DFT results

At the r2SCAN+rVV10 level, ErO(NO₃) (Aem2) shows a bulk modulus of 50 GPa.
At the r²SCAN level, Sc$_2$BiSe (P$\bar{6}$m2, no. 187) shows a bulk modulus of 71 GPa.
According to r²SCAN, calcium hexafluoroplatinate(IV) (R$\bar{3}$, no. 148) has a bulk modulus of 19 GPa.
According to r²SCAN, Nb$_3$NiSi$_3$ (C2/m, no. 12) has a bulk modulus of 208 GPa.
At the r²SCAN level, Mg$_3$Ti$_9$O$_{20}$ (Cm, no. 8) shows a bulk modulus of 180 GPa.
According to r²SCAN, Sc$_2$SbS (Pnma, no. 62) has a bulk modulus of 83 GPa.
At the r²SCAN level, Sb(BF4)F4 (P21/c) shows a bulk modulus of 7 GPa.
According to r²SCAN, NbIrB$_3$ (Cmcm, no. 63) has a bulk modulus of 317 GPa.
At the r2SCAN+U level, FeV$_2$O$_6$ (P$\bar{1}$, no. 2) shows a bulk modulus of 92 GPa.
According to r2SCAN+rVV10, HfZn (Pm-3m) has a bulk modulus of 130 GPa.
At the r²SCAN level, CaFe$_2$O$_6$ (P$\bar{3}$1m, no. 162) shows a bulk modulus of 123 GPa.
According to r²SCAN, Ta2Nb2Ru (R-3m) has a bulk modulus of 221 GPa.
According to r²SCAN, Hf$_{16}$C$_5$N$_3$ (R$\bar{3}$m, no. 166) has a bulk modulus of 157 GPa.
At the LDA level, bismuth monotelluride (P$\bar{3}$m1, no. 164) shows a bulk modulus of 44 GPa.
At the r²SCAN level, CsCu$_3$S$_2$ (P$\bar{3}$m1, no. 164) shows a bulk modulus of 19 GPa.
According to r²SCAN, WCoB (Pnma, no. 62) has a bulk modulus of 357 GPa.